{"formula": "TiSn3Sb5", "sg": "Pma2", "xc": "r²SCAN+rVV10", "density [g/cm³]": 7.00, "energy above competing phases [meV/atom]": 59, "cohesive energy [eV/atom]": 3.36, "states at Fermi level [per eV per atom]": 0.34}
{"formula": "Pt3InAs5", "sg": "Pca2_1", "xc": "r²SCAN+rVV10", "density [g/cm³]": 10.73, "energy above competing phases [meV/atom]": 48, "cohesive energy [eV/atom]": 4.58, "states at Fermi level [per eV per atom]": 0.13}
{"formula": "ReB2", "sg": "R-3m", "xc": "DFT (r2SCAN)", "density [g/cm³]": 12.66, "energy above competing phases [meV/atom]": 22, "cohesive energy [eV/atom]": 7.08, "states at Fermi level [per eV per atom]": 0.17, "experiment": "ReB2 (P63/mmc): density = 12.669 g/cm³ (X-ray)"}
{"formula": "Fe11CuAl22", "sg": "P4mm", "xc": "DFT (r2SCAN)", "density [g/cm³]": 4.91, "energy above competing phases [meV/atom]": 21, "cohesive energy [eV/atom]": 4.18, "states at Fermi level [per eV per atom]": 0.10}